DFT results

adsorbate-free Rh(111), surface Rh atom (bonded to 9 Rh, and to Si of the adsorbate; 0.1 Å above the adsorbate-free surface's top heavy atom) beside reacted SiCl4 (split into Cl3Si (on Rh) and Cl (on Rh)), at a coverage of 1.01/nm² | r2SCAN ΔSCF on r2SCAN+rVV10 geometries (remark: its lab check passed, but had no case like this; other products may be lower) | core-level Rh 3d5/2 binding energy (from the Fermi level, calibrated to one measured line) 307.23 eV | core-level Rh 3d5/2 binding-energy shift (relative to the substrate's own line) 0.01 eV | initial-state part of the Rh 3d5/2 shift (relative to the substrate's own line) -0.32 eV | final-state (screening) part of the Rh 3d5/2 shift (relative to the substrate's own line) 0.33 eV